Calculated properties

the reaction Si3H8* → SiH3SiHSiH3* + H* on Si-terminated Mo3Si(110) precovered with 5.9 I per nm², 1.35 nm² cell
functional: r²SCAN+rVV10//rev-vdW-DF2
remark: the same calculation in rev-vdW-DF2 missed its lab check on clean surfaces' barriers; the layer rearranges into a higher form than its reference, and a lower one may exist; it binds differently on the clean surface
transition-state energy relative to that on the clean surface, both referenced to the gas phase: 2.58 eV

gaseous RhH(C2H4)2(GeH3)(acac), acac: acetylacetonate
functional: ωB97X-D3(BJ)
remark: a species has a lower, rearranged form
electric dipole moment: 2.92 D

MgZn7Se8 (F-43m), In on Mg's site, an ordered alloy, with the pure elements as reservoirs
functional: r²SCAN with HSE06 band edges
remark: not checked against measurements
formation energy with the Fermi level at midgap: 1.48 eV
defect charge state q (EF at midgap): 1 e

hydroxylated α-cristobalite SiO₂(101) (single silanols, 4.9 OH/nm²), reaction O-H* + AsCl3 → O-AsCl2* + HCl (first ligand exchange), in-plane supercell area of 1.63 nm²
functional: transition-state theory on HSE06-D3(BJ)//r²SCAN+rVV10 with a CCSD(T) cluster correction
remark: r2SCAN+rVV10 missed its lab check on barriers
log10(r/s⁻¹) per free site from the gas at 1 Torr and 100 °C: -7.1
log10(r/s⁻¹) per free site from the gas at 1 Torr and 200 °C: -5.6
log10(r/s⁻¹) per free site from the gas at 1 Torr and 300 °C: -4.6
log10(r/s⁻¹) per free site from the gas at 1 Torr and 400 °C: -3.8
log10 k for the surface reaction of the adsorbed reactant (k in s⁻¹, 100 °C): -3.1
log10 k for the surface reaction of the adsorbed reactant (k in s⁻¹, 200 °C): 0.0

additional S atom in a-Ti₃₅Al₁₅N₅₀, in one cell, at the highest saddle of the easiest endless path, with nearby atoms Ti 2.33, Ti 2.41, Ti 2.43, Ti 2.60, N 2.61, N 2.66, Ti 2.96 Å away, without zero-point energy
functional: RPBE on rescaled r²SCAN geometries
remark: not checked against measurements; the glass itself settled at a saddle, which makes this unsure; for H in metallic glasses such barriers are mostly above the measured ones; a learned potential made the glass
permeability activation energy EΦ per atom referenced to ³S₂(g): 2.14 eV

HfO₂ on (001) germanium, Ge atom (bonded to 1 P at 2.40 Å and 3 Ge at 2.44 to 2.47 Å; bonded to the added P; 1.9 Å into the Ge from the interface) at a Ge dangling bond (backed by two Ge and one O) with P in place of the Ge (charge 0; 0.3 Å into the Ge from the interface) in a stack
functional: HSE06 ΔSCF
remark: atoms' shifts narrowly missed their lab check; one small model of the interface; includes a wider rearrangement of the stack
Ge 2p core-level shift relative to the same atom in the defect-free structure: 0.06 eV

copper dialuminide (No. 140), pair of oxygen and sulfur interstitials, θ phase, 96-site supercell, O–S distance 4.47 Å, no common host neighbours, O coordinated by 4 Al and S by 4 Al
functional: r2SCAN
relaxation volume change ΔV_rel on pairing: 0.2 Å³
largest shift in position of any host atom: 0.62 angstrom
d_min(O-Al): 1.90 angstrom
d_min(S-Al): 2.26 angstrom

AlN(0001), with OH on three in four of the top Al atoms and H2O on the rest, after adsorbing 4.0 HF per nm², removal of one surface atom as NH3(g), 1.00 nm² cell
functional: HSE06//r²SCAN+rVV10
remark: not checked against measurements; a rebuilt layer, which a real surface needn't reach; an upper bound; the polar slab has an unscreened field; the starting surface has a lower form
ΔE_removal at the most favorable site found, with any ligands drawn from the surface: 2.04 eV